Calculated properties

The reaction Te(C2H5)2(g) → TeC2H5* + C2H5* (dissociative adsorption; TeC2H5 goes to the As atom and C2H5 to the Al atom) at two bonded surface atoms (bare Al and bare As) on clean AlAs(110) surface (in-plane supercell area of 1.36 nm²) was studied in r²SCAN+rVV10 (remark: charges from the smooth valence density), where its Q_Bader (gas-derived atoms, transition state) equals -0.42 e and its summed Bader charge of the atoms from the gas phase in the adsorbed-product state equals -0.71 e.
Within r²SCAN+rVV10, the etch step (*O)3Si(OSi(CH3)3) + H2O(g) → (*O)2Si(OH)(OSi(CH3)3) + *OH (H2O breaking the Si-O back bond) on amorphous SiO2 with 2.1 OSiMe3 and 2.1 OH per nm² (at the Si that starts bonded to O at 1.59, O at 1.61, O at 1.65 and O at 1.65 Å, whose 1.65 Å bond breaks, 1.45 nm² cell) (remark: one patch of a glass that a learned potential made; one site of one small amorphous model; charges from the smooth valence density) is found to have a combined Bader charge at the saddle point of the atoms originally in the gas phase of -0.04 e and a sum of the Bader charges of the atoms from the gas phase (products adsorbed) of -0.14 e.